DFT results

r2SCAN+U run on hexagonal perovskite rubidium nickel trichloride(21-30) slab, top layer Cl, then Cl, Rb and Cl finished: Δz of surface Cl (positive away from the slab center) = -0.08 Å
DFT-r2SCAN run on Na2O3Ru(111) slab (#15), top layer O, then O finished: Δz of surface O (positive away from the slab center) = -0.02 Å
r2SCAN+U run on Y2MgVO6 (P21/c), (010) surface, ending in 2 O over Y finished: Δz of surface O (positive away from the slab center) = -0.24 Å
r2SCAN+rVV10 run on ordered Cd0.5Zn0.5Te(110) slab (#122), top layer Te, then CdZn finished: Δz of surface Te (positive away from the slab center) = 0.21 Å
DFT-r2SCAN run on AlFO4Sr3(100) slab (#140), top layer Sr, then 2 O finished: Δz of surface Sr (positive away from the slab center) = -0.01 Å
DFT-r2SCAN run on C15 yttrium dialuminide(100) slab, top layer a half layer of Y, then 2 Al finished: Δz of surface Y (positive away from the slab center) = -0.07 Å
DFT-r2SCAN run on Nd3Cu4Ge4 (Immm), (011) surface, ending in Nd over Cu and Ge finished: Δz of surface Nd (positive away from the slab center) = 0.00 Å
DFT-r2SCAN run on B-type yttrium sesquioxide(20-1) slab, top layer O, then O and 2 Y finished: Δz of surface O (positive away from the slab center) = -0.09 Å
DFT-r2SCAN run on Sr8Mn2FeN8 (C2/m), (110) surface, ending in Sr over N finished: Δz of surface Sr (positive away from the slab center) = -0.09 Å
DFT-r2SCAN run on Au2Sr(011) slab (#74), top layer SrAu, then Au finished: Δz of surface Sr (positive away from the slab center) = -0.05 Å, Δz of surface Au (positive away from the slab center) = -0.15 Å
DFT-r2SCAN run on ZrTa2C3 (Immm), (011) surface, ending in half a plane of Zr over C finished: Δz of surface Zr (positive away from the slab center) = -0.10 Å
DFT-r2SCAN run on FeB-type thorium monosilicide(100) slab, top layer Th, then Si finished: Δz of surface Th (positive away from the slab center) = -0.26 Å
r2SCAN+U run on BaMoO8P2(110) slab (#2), top layer O, then O finished: Δz of surface O (positive away from the slab center) = -0.76 Å
DFT-r2SCAN run on AgAuF5(011) slab (#2), top layer F, then F and AgAuF finished: Δz of surface F (positive away from the slab center) = -0.05 Å
DFT-r2SCAN run on InPd2Y2(110) slab (#127), top layer a half layer of In, then Y finished: Δz of surface In (positive away from the slab center) = -0.17 Å
r2SCAN+U run on calcite-type cobaltous carbonate(10-14) slab, top layer O, then CoCO finished: Δz of surface O (positive away from the slab center) = -0.05 Å
DFT-r2SCAN run on Na3AlS3 (P21/c), (100) surface, ending in S over Na finished: Δz of surface S (positive away from the slab center) = -0.04 Å
r2SCAN+rVV10 run on barium hexafluoroantimonate(-111) slab (#2), top layer F, then a half layer of F, F, Sb, F, 2 F and Ba finished: Δz of surface F (positive away from the slab center) = 0.09 Å
DFT-r2SCAN run on Ca2InPd3(0001) slab (#166), top layer a half layer of In, then Ca finished: Δz of surface In (positive away from the slab center) = -0.07 Å
DFT-r2SCAN run on Ca2Ge4PdPt3(112) slab (#115), top layer PtGe, then Ca2PdPtGe2 finished: Δz of surface Pt (positive away from the slab center) = -0.38 Å, Δz of surface Ge (positive away from the slab center) = -0.09 Å
DFT-r2SCAN run on ferroelectric orthorhombic zirconium(IV) oxide(110) slab, top layer 2 O, then O finished: Δz of surface O (positive away from the slab center) = -0.04 Å
r2SCAN+rVV10 run on NaCl-type thulium monoantimonide(111) slab, top layer a half layer of Tm, then Sb finished: Δz of surface Tm (positive away from the slab center) = -0.57 Å
r2SCAN+rVV10 run on Ruddlesden–Popper Ba3Hf2S7(001) slab (#139), top layer S, then Ba finished: Δz of surface S (positive away from the slab center) = 0.01 Å
DFT-r2SCAN run on NiS8Ti4(100) slab (#12), top layer a half layer of S, then a half layer of Ti, a half layer of Ti, a half layer of S and S finished: Δz of surface S (positive away from the slab center) = -0.01 Å
DFT-r2SCAN run on cubic hafnium vanadate(100) slab (#205), top layer O, then V finished: Δz of surface O (positive away from the slab center) = -0.14 Å
r2SCAN+rVV10 run on ordered Sr0.2Ca0.8Se(101) slab (#12), top layer SrCa4Se5, then SrCa4Se5 finished: Δz of surface Se (positive away from the slab center) = 0.04 Å, Δz of surface Ca (positive away from the slab center) = -0.10 Å, Δz of surface Sr (positive away from the slab center) = 0.02 Å
DFT-r2SCAN run on F3Nb2O3(10-11) slab (#166), top layer a half layer of OF2, then Nb finished: Δz of surface O (positive away from the slab center) = -0.18 Å
DFT-r2SCAN run on delafossite AgO2Yb(01-12) slab, top layer O, then YbAg finished: Δz of surface O (positive away from the slab center) = -0.16 Å
DFT-r2SCAN run on Fe2Ni (Cmcm), (010) surface, ending in FeNi over 2 Fe finished: Δz of surface Ni (positive away from the slab center) = -0.16 Å, Δz of surface Fe (positive away from the slab center) = 0.06 Å
DFT-r2SCAN run on GaRhY(101) slab (#62), top layer YRh, then Y finished: Δz of surface Rh (positive away from the slab center) = -0.91 Å, Δz of surface Y (positive away from the slab center) = -0.28 Å
DFT-r2SCAN run on trivanadium tetrasulfide(100) slab (#12), top layer a half layer of V, then S finished: Δz of surface V (positive away from the slab center) = -0.32 Å
DFT-r2SCAN run on Ge3Li2Sm2(001) slab (#63), top layer LiGe, then Sm2Ge finished: Δz of surface Ge (positive away from the slab center) = -0.01 Å, Δz of surface Li (positive away from the slab center) = 0.26 Å